CoPtGeSi in P21/m
functional: DFT-PBE
energy of formation: -0.51 eV per atom

TiPtRu3Si5 in P4mm
functional: DFT-r2SCAN
energy of formation: -0.52 eV per atom